Simulation summary

At the r2SCAN level, H at an interstitial site in GaP (minimum-energy geometry along the jump path) (remark: not checked against measurements) shows a relaxation volume (charge -1, Fermi level at the valence band top) of 2.3 Å³ and a relaxation volume (charge -1, Fermi level at the conduction band bottom) of 5.4 Å³.